DFT results

When NO2Br [Pnma] is calculated with r2SCAN+rVV10, the ΔE_f is -0.10 eV atom⁻¹.

We ran r2SCAN on KLuO8S2 [R-3, #148] and found that its magnetization M is 0.00 μB per atom.